{"compound": "BiPaSi2O8", "space_group": "I-4m2", "method": "r²SCAN", "mean Bader basin volume (Bi) [Å³]": 15.3, "mean Bader basin volume (Pa) [Å³]": 14.9, "mean Bader basin volume (Si) [Å³]": 2.9, "mean Bader basin volume (O) [Å³]": 14.7}